DFT results

C₁₀H₁₈Br₂N₄S₂Sn in P1̄, +1.2% uniaxial deformation along [010] / HISS (remark: doubtful: the cells may differ in a second way, such as a distortion that only some of them made, so their differences needn't come from the stated change) / mean electron mass 2.13 m_e
MgAg₂MnO₄ in P2/m, biaxially strained by -2.25% in the (001) plane / HSE12s / net moment 0.38 μB/atom
TaCo2Pd in Pmmn / PBEsol+DMFT / theoretical band gap 0.00 eV
Mg₂La₃YO₈ in Amm2 / r2SCAN (remark: doubtful) / hole mass (harmonic mean over directions) 1.944 m_e